Calculated properties

[r2SCAN on HSE06 geometries] 2H-aluminium nitride, yttrium atom occupying an aluminum lattice site next to a germanium atom occupying an aluminum lattice site, charge 0, spin 1/2, about C1 symmetry, nucleus: N with 3 Al at 1.87 to 1.92 Å and 1 Ge at 1.95 Å, 1.95 Å from the atom with the most spin (remark: this charge is never the stable one): quadrupole coupling eQVzz/h of ¹⁴N = 1.63 MHz, net spin on the atom (in its Voronoi cell) = 0.131 electrons
[DD-PBE0 on HSE06 geometries] wurtzite gallium mononitride, hydrogen interstitial next to an arsenic atom occupying a nitrogen lattice site, charge 0, spin 1/2, about Cs symmetry, nucleus: N with 4 Ga at 1.90 to 1.96 Å, 1.96 Å from the atom with the most spin, mean of 2 alike (remark: this charge is never the stable one; the sign means little, as η is near 1): quadrupole coupling eQVzz/h of ¹⁴N = 0.86 MHz
[r2SCAN on HSE06 geometries] h-BN (space group P63/mmc), Be on B's site next to Si on B's site, at the measured lattice, charge -1, spin 1/2, about C1 symmetry, nucleus: N with 1 B at 1.40 Å, 1 Be at 1.57 Å and 1 Si at 1.66 Å, 1.66 Å from the atom with the most spin (remark: this charge is never the stable one): quadrupole coupling eQVzz/h of ¹⁴N = -2.07 MHz, net spin on the atom (in its Voronoi cell) = 0.096 electrons